Calculated properties

* Li2SmScFe2H12 (I-42d, #122): HSE06 (remark: 4f levels left out) calculated electronic band gap 3.90 eV
* As2S3 (C2, #5): r2SCAN+rVV10 calculated electronic band gap 1.39 eV [experiment: As2S3 (amorphous): optical gap = 2.34 eV (optical absorption)]
* Cs2SrSiSe4 (P2_1/c, #14): r²SCAN calculated electronic band gap 3.23 eV
* Si2B3O6N (R32, #155): GW (G0W0 from r2SCAN) calculated electronic band gap 8.22 eV
* TlBa2PbO6 (Pmna, #53): r2SCAN+rVV10 calculated electronic band gap 0.00 eV
* (NH4)2Pb2BiTe3F3 (R3m, #160): HSE06 calculated electronic band gap 1.68 eV
* Cs4VSe4 (P-421c): r²SCAN calculated electronic band gap 0.33 eV
* AgHg2GaTe4 (Pmn2_1, #31): HSE06 calculated electronic band gap 0.66 eV
* TlGeTe2 (P21/c): G0W0 with spin-orbit coupling calculated electronic band gap 0.98 eV
* Rb2BiNbO6 (Fm-3m, #225): G0W0 with spin-orbit coupling calculated electronic band gap 1.91 eV
* Be2VN3 (Cmc2_1, #36): r2SCANh calculated electronic band gap 2.77 eV
* Mg3SiN (Pm-3m): PBEsol calculated electronic band gap 0.00 eV